Q: What does HISS give for interstitial H near the interface of amorphous HfO2 on amorphous In2O3 (2.1 Å into the amorphous In2O3 from interface 2, bonded to 1 O at charge +1, bonded to 1 In at charge -1) (remark: one site in one model; shallow levels aren't counted)?
A: The lowest-formation-energy charge state across the whole amorphous In₂O₃ band gap is 1 e.